the product complex of the gas-phase ligand exchange Al(CH3CH(CH3)O)(CH3)2 + Zn(C2H5)2 → Al(CH3CH(CH3)O)(C2H5)(CH3) + Zn(C2H5)(CH3), singlet by PW6B95-D3(BJ)//ωB97X-D3(BJ) (remark: not checked against measurements) → enthalpy at 298 K relative to the separated reactants -91.1 kJ/mol
reactant complex of the gas-phase reaction Zr(N(CH3)2)4 + cyclo[NHSiH2NHSiH2] → Zr(NHSiH2NHSiH2N(CH3)2)(N(CH3)2)3, singlet; second reactant: a molecular model of a silazane ring of two Si; surface modeled: silicon nitride by r²SCAN-D4//ωB97X-D3(BJ) (remark: not checked against measurements; a structure keeps a stray imaginary mode) → enthalpy at 298 K relative to the separated reactants -62.0 kJ/mol
NbCl4···SiH3Cl product complex formed by gas-phase abstraction from NbCl5 by SiH3, spin doublet by PW6B95-D3(BJ)//ωB97X-D3(BJ) (remark: not checked against measurements) → enthalpy at 298 K relative to the separated reactants -193.0 kJ/mol
intermediate species in the vapor-phase ligand exchange of NbBr5 with BH3 producing NbHBr4 and BH2Br, singlet state, old and new bonds both present by PBE0-D3(BJ)//ωB97X-D3(BJ) (remark: not checked against measurements) → enthalpy at 298 K relative to the separated reactants -88.0 kJ/mol
the reactant complex of the gas-phase reaction MoOF4 + SiH3OH → MoO(OSiH3)F3 + HF, singlet; second reactant: a molecular model of a lone silanol, in its smallest model; surface modeled: silica by PBE0-D3(BJ)//ωB97X-D3(BJ) (remark: not checked against measurements) → enthalpy at 298 K relative to the separated reactants -57.8 kJ/mol
intermediate of the gas-phase ligand exchange RuCp2 + AlH3 → RuHCp + AlH2Cp, singlet state, old and new bonds both present by PBE0-D3(BJ)//ωB97X-D3(BJ) (remark: not checked against measurements) → enthalpy at 298 K relative to the separated reactants -40.5 kJ/mol
product complex of the gas-phase abstraction Pt(CH3)2(cod) + OH → Pt(cyclo[CH2CH2CHCHCH2CHCHCH])(CH3)2 + H2O, doublet; cod: 1,5-cyclooctadiene by ωB97M-V//ωB97X-D3(BJ) (remark: not checked against measurements) → enthalpy at 298 K relative to the separated reactants -136.9 kJ/mol
reactant complex of the gas-phase reaction Al(CH3CH(CH3)O)(CH3)2 + HOSiH2OSiH2OH → Al(OSiH2OSiH2OH)(CH3CH(CH3)O)(CH3) + CH4, singlet; second reactant: a molecular model of a pair of neighbouring silanols; surface modeled: silica by PBE0-D3(BJ)//ωB97X-D3(BJ) (remark: not checked against measurements) → enthalpy at 298 K relative to the separated reactants -123.6 kJ/mol